PBE+D3(BJ) gives Ag$_{2}$TeO$_{3}$ (silver tellurite) (Pma2) a conduction-band effective mass of 0.70 m_0.
r2SCAN meta-GGA gives ordered Ge$_{0.5}$Sn$_{0.5}$O$_{2}$ (F$\bar{4}$3m) a conduction-band effective mass of 0.32 m_0.
r2SCAN meta-GGA predicts that Ge1 Hf1 Nb2 O8 (Cm) (remark: doubtful) has a conduction-band effective mass of 1.00 m_0.
mBJ predicts that ordered In$_{0.5}$Ga$_{1.5}$O$_{3}$ (R3) has a conduction-band effective mass of 0.29 m_0.